Computed values

* Si(100)(2×1) with two Cl atoms per dimer (one on each Si), etch step Cl2(g) → Cl (on a further Si) + Cl (on a further Si), with the surface's Si-Si parted (the first reaction of Cl2 near the C-Si back bond of (*Si)2CCl2; once the site has reacted with 1 Cl2; C in place of the reacting Si atom), computational cell spanning 1.18 nm² in the surface plane: r2SCAN+rVV10 (remark: includes the strain of a crowded layer; so low a frequency is only rough) lower bound on the wavenumber of the unstable (imaginary) mode at the TS 91 cm^-1